Simulation summary

wurtzite GaN (P6₃mc), Fe_Ga–Nᵢ pair, spin magnetic moments of 3 and 4 μB in charge states +1 and 0, respectively, metastable in charge state +1 by HISS + one-dimensional multiphonon theory with HSE06 coupling (remark: may be a broken-symmetry spin state; the carrier changes its orbital on the way; such values missed their lab check badly, and real capture can be far faster) → direct multiphonon capture cross-section at 300 K (hole capture at charge 0) 9.1e-21 cm²